Ti4SiC2As (P-6m2, hexagonal)
functional: SevenNet-l3i5 (machine-learned potential)
shear modulus (Hill average): 71.22 GPa
Young's modulus (Hill average): 182.5 GPa
elastic constant C11: 225.2 GPa
elastic constant C12: 83.72 GPa
elastic constant C13: 101.5 GPa
elastic constant C33: 229.6 GPa